1. bixbyite In2O3 [Ia-3], C on O's site next to Ti on In's site, charge +2, spin 1/2, on the In site with 6 O at a mean 2.19 Å, about C1 symmetry, nucleus: In with 5 O at 2.12 to 2.16 Å, 3.46 Å from the atom with the most spin: HSE06 ¹¹⁵In nuclear quadrupole coupling constant 242 MHz, EFG asymmetry (V_xx − V_yy)/V_zz 0.34, Voronoi atomic spin population ρ 0.005 electrons, s-projected spin magnetization within the atom's PAW sphere 0.001 electrons, net p-electron spin within the atom's projector augmented-wave sphere 0.002 electrons, d-projected spin magnetization within the atom's PAW sphere 0.001 electrons